DFT results

Ag$_2$GaAlSe$_4$ [#82]
functional: r2SCAN meta-GGA
band edge's slope at 300 K (conduction edge at a fixed lattice): -0.13 meV/K
band edge's zero point shift (conduction edge at a fixed lattice): -23 meV
band edge's shift at 300 K (conduction edge at a fixed lattice): -50 meV

MgTiIrAl [#216]
functional: r2SCAN meta-GGA
remark: signs depend on the cell's orientation
electrons' part of the Pockels coefficient (r41): -0.53 pm/V

dolomite-type barium titanium borate
functional: r2SCAN meta-GGA
remark: without LO-TO splitting
highest zone-center phonon frequency: 1233 cm⁻¹

CsPO3 [Pnma], electrons
functional: HSE06 with spin–orbit coupling
Seebeck coefficient at 600 K (doping 1e+18 per cm³): -488 μV/K
Seebeck coefficient at 600 K (doping 1e+19 per cm³): -293 μV/K
Seebeck coefficient at 600 K (doping 1e+20 per cm³): -122 μV/K

Cd$_4$BeTe$_5$ [#82], electron carriers
functional: r2SCAN with spin–orbit coupling
highest power factor over relaxation time (with a coefficient of at least 100 microvolt per K, 900 K): 6.6 ×10¹⁰ W/(m K² s)

Cu$_3$CoF$_8$ [#1]
functional: r2SCAN+U
remark: without LO-TO splitting
highest zone-center phonon frequency: 601 cm⁻¹

CrVS$_3$ [#11], calculated at 600 K
functional: r2SCAN meta-GGA
cubic forces at classical thermal displacements percent of harmonic: 23
four phonon percent of heat carrying phonons scattering: 6
tunnelling percent of conductivity: 4

Sr2CaAl2As4 [C2/m]
functional: r2SCAN with spin–orbit coupling
remark: The undoped crystal's own electrons and holes change the coefficient by 10 μV/K or more up to 10¹⁸ per cm³ at 600 K and up to 10¹⁹ at 900 K, and the second set's often at heavier doping and lower temperature too. Those values, of which some even have their sign reversed, hang on the gap, and on giving electrons and holes the same relaxation time. r2SCAN usually makes a gap too narrow. HSE06 gives these bands a gap of 0.78 eV
undoped conductivity over relaxation time (best conducting, 300 K): 9.4e-05 ×10¹⁸ per Ω m s
undoped conductivity over relaxation time (best conducting, 600 K): 0.058 ×10¹⁸ per Ω m s
undoped conductivity over relaxation time (best conducting, 900 K): 0.68 ×10¹⁸ per Ω m s
undoped conductivity over relaxation time (second, 300 K): 5.2e-05 ×10¹⁸ per Ω m s
undoped conductivity over relaxation time (second, 600 K): 0.029 ×10¹⁸ per Ω m s
undoped conductivity over relaxation time (second, 900 K): 0.29 ×10¹⁸ per Ω m s

sodium aluminum molybdate (NaAlMo$_2$O$_8$) [#15], calculated at 300 K
functional: r2SCAN meta-GGA
median speed (heat carriers along the best direction): 2.0 km/s
median lifetime (heat carriers along the best direction): 1.8 ps

Co(H$_2$PO$_4$)$_2$·2H$_2$O [#14]
functional: r2SCAN+U+rVV10
rms displacement at 298 K (P, a): 0.095 Å
rms displacement at 298 K (P, b): 0.089 Å
rms displacement at 298 K (P, c): 0.082 Å
rms displacement at 298 K (O, a): 0.121 Å
rms displacement at 298 K (O, b): 0.121 Å
rms displacement at 298 K (O, c): 0.112 Å

KBS$_4$O$_{12}$Cl$_4$ [#9]
functional: r2SCAN meta-GGA
strongest Raman line: 392 cm-1
strongest Raman line percent of area: 9
strongest Raman line efficiency: 29 ×10⁻⁹ per cm per sr
total Raman efficiency: 310 ×10⁻⁹ per cm per sr
mean electronic permittivity: 2.19

TlScSe$_2$ [#166], electron carriers
functional: HSE06 with spin–orbit coupling
Seebeck coefficient at 900 K (doping 1e+18 per cm³): -427 μV/K
Seebeck coefficient at 900 K (doping 1e+19 per cm³): -520 μV/K
Seebeck coefficient at 900 K (doping 1e+20 per cm³): -328 μV/K
Seebeck coefficient at 900 K (doping 1e+21 per cm³): -148 μV/K

γ-calcium metaphosphate
functional: r2SCAN meta-GGA
largest shear thickness coupling k2: 1.7 %
largest clamped film e31f: 0.26 C/m²
largest harvesting figure: 1.3 GPa

In3AsS3 [Cm]
functional: r2SCAN and r2SCAN+rVV10
electronic permittivity: 6.64
ionic permittivity: 6.52
refractive index: 2.58
birefringence: 0.147
reflectance below the gap: 0.194
electronic polarisability: 29.8 Å³ per formula unit

potassium tetrafluoroaurate (KAuF$_4$) [#140], electron carriers
functional: r2SCAN with spin–orbit coupling
Seebeck coefficient at 600 K (doping 1e+18 per cm³): -804 μV/K
Seebeck coefficient at 600 K (doping 1e+19 per cm³): -606 μV/K
Seebeck coefficient at 600 K (doping 1e+20 per cm³): -407 μV/K
Seebeck coefficient at 600 K (doping 1e+21 per cm³): -210 μV/K

CrSnO$_2$ [#194], calculated at 300 K
functional: r2SCAN+U
cubic forces at classical thermal displacements percent of harmonic: 16
four phonon percent of heat carrying phonons scattering: 12
tunnelling percent of conductivity: 1